DFT results

* α-cristobalite SiO2(101) with 4.9 single silanols per nm², band of the O-C stretch of CH3 bonded to O (mixed with the Hf-O stretch of O bonded to C and Hf; the highest in wavenumber of 3 such; one mode per cell) at the reacting site after the step O-H* + Hf(OMe)4 → O-Hf(OMe)3* + MeOH, 1.6 nm² cell: r²SCAN+rVV10 (remark: the product may have lower forms) relative contribution of the named vibration to the band 77 %